Simulation summary

We ran DD-PBE0 on an O vacancy in amorphous InGaZnO4 of low density (4.75 g/cm³) (168-atom sample no. 6) (remark: a learned potential made the glass; not checked against measurements) and found that its E_CBM − ε(+2/0), each charge state in its own ground-state site is 0.69 eV.